First-principles data

Formula	Symmetry	System	Method	Remark	Result
monoclinic HfO2	P2_1/c	C_{i}, N↑ − N↓ equivalent to 1 μB at q = +1 and 0 μB at q = 0	DD-r2SCAN	such values missed their lab check	vertical PL energy, conduction band electron captured by the defect at q = +1 0.78 eV; vertical photoionization energy for electron emission from charge state 0 3.95 eV
4H-SiC	-	Ag_{i}, total magnetic moment 1 μB for q = 0 and 0 μB for q = -1, metastable configuration at q = 0	DFT (r2SCAN)	one charge is never the lowest (negative U); such energies were too low in their lab check	vertical PL energy, conduction band electron captured by the defect at q = 0 0.49 eV; vertical photoionization energy for electron emission from charge state -1 1.30 eV; vertical emission energy for radiative capture of a hole by the defect in charge state -1 1.30 eV; E_opt (vertical), hole photoionization to the valence band from charge 0 2.12 eV